[DD-r2SCAN + one-dimensional multiphonon theory with HSE06 coupling] polar orthorhombic HfO2 in Pca21, oxygen vacancy defect (VO), O site in a shell of 4 Hf, mean radius 2.18 Å, charge states 0 and -1 with net moments of 0 μB and 1 μB respectively (remark: from an extrapolated curve; such values missed their lab check badly, and real capture can be far faster): direct multiphonon capture cross-section at 300 K (electron capture at charge 0) = 4.6e-15 cm²